First-principles data

amorphous phase of In-Ga-Zn-O with 2:3:1 cation stoichiometry, O atom (neighbours Ga at 1.90 Å (which has 4 O), Ga at 1.93 Å (3 O), Zn at 2.12 Å (5 O), In at 2.48 Å (6 O); 2.84 Å from the defect) at an O vacancy (charge +1; the missing O was bonded to 1 In and 2 Ga; nearest metals Ga at 1.7 Å, In at 2.1 Å, Ga at 2.6 Å, Ga at 2.6 Å and Ga at 3.4 Å) | HSE06 on r²SCAN geometries (remark: not checked against measurements; a learned potential made the glass; this form is never the stable one in HSE06) | ¹⁷O isotropic hyperfine coupling constant: -77.0 MHz | smallest-magnitude ¹⁷O A-tensor principal component: -63.0 MHz | ¹⁷O hyperfine coupling Ayy (intermediate-magnitude principal value): -63.0 MHz | largest-magnitude principal value of the ¹⁷O hyperfine tensor: -106 MHz
tetragonal (P42/nmc) Hf0.5Zr0.5O2 with Sr on 6.25% of the cation sites and compensating vacancies on 3.12% of the O sites, clamped to the polar phase's (111) plane at -2% biaxial strain, in its own lowest orientation, one quasi-random Hf15Zr15Sr2O62 cell | r²SCAN+rVV10 (remark: not checked against measurements; the tetragonal cell is distorted, and is tetragonal only on average) | computed bandgap energy (counting any defect levels): 4.33 eV